Simulation summary

1. PbGeF8 in C2/m: PBE0 calculated min. direct gap 5.003 eV
2. SiGe7 in No. 215: r2SCAN calculated min. direct gap 0.765 eV
3. AlGaMgO4 in No. 160, at 3 gigapascals: r2SCAN calculated min. direct gap 3.797 eV
4. BiAlO3 in R3m, -1.2% biaxial strain in the (0001) plane: r2SCAN calculated min. direct gap 3.437 eV